DFT results

| Formula | Space group | System | Theory | Result |
|---|---|---|---|---|
| SrZnCo2F8 | P2/m | - | r2SCAN+U | bulk modulus 61 GPa |
| BaSr17 | C2/m | - | r²SCAN | volume 58 Å³ per atom |
| Ag2GaAlTe4 | I-4, no. 82 | - | r2SCAN+rVV10 | elastic constant (C16) 0.2 GPa |
| Pt7CuBi2Sb2 | I4/mmm, no. 139 | - | r²SCAN | absorption of a small sphere in water (400 to 700 nm) 16 μm²/μm³; absorption of a small sphere in water (700 to 1350 nm) 3.8 μm²/μm³ |
| Eu2TlIn3 | P3m1, no. 156 | 151Eu Mössbauer spectrum | r²SCAN | mean isomer shift against EuF3 -10.6 mm/s |
| LaMn4Sb12 | Im-3, no. 204 | - | r²SCAN | largest spin moment within a sphere 3.50 μB; best other order less best altermagnet -38 meV per magnetic atom |
| SiAsSe3 | R-3, no. 148 | - | r2SCAN+rVV10 | shear modulus 10.5 GPa; Young's modulus 26.5 GPa; Poisson ratio 0.26; density 4.37 g/cm³; hydrostatic bulk modulus 12.0 GPa; universal anisotropy index 9.2 |
| Hf4NbRu5 | P4/mmm, no. 123 | - | r²SCAN | permittivity at 633 nm (ε1) 9.7; permittivity at 633 nm (ε2) 25 |
| Y4RhTeSe2 | P2/m, no. 10 | - | r2SCAN+rVV10 | states at the Fermi level 0.65 per eV per atom |
| K4FeP2S8 | P-1, no. 2 | - | r2SCAN+rVV10 | nearest neighbours (P–S) 2.01 Å; nearest neighbours (Fe–S) 2.24 Å; nearest neighbours (K–S) 3.10 Å |
| Sr2Mg3Zn4Al | P-4m2, no. 115 | - | r²SCAN | reflectance (450 nm) 58 %; reflectance (550 nm) 61 %; reflectance (633 nm) 67 %; reflectance (650 nm) 67 % |
| Ni2InP | Pmmn, no. 59 | - | r²SCAN | reflectance (450 nm) 49 %; reflectance (550 nm) 55 %; reflectance (633 nm) 55 %; reflectance (650 nm) 55 % |